DFT results

crystal & symmetry & method & remark & formation energy referenced to the P$\bar{6}$2m phases of Hf$_{3}$Rh$_{2}$In$_{3}$ and Sc$_{3}$Rh$_{2}$In$_{3}$ [meV/atom] \\
\hline
Hf3Sc3Rh4In6 & Amm2 & vdW-DF-C09 & doubtful: it includes the strain energy of another functional's geometry & -3.373 \\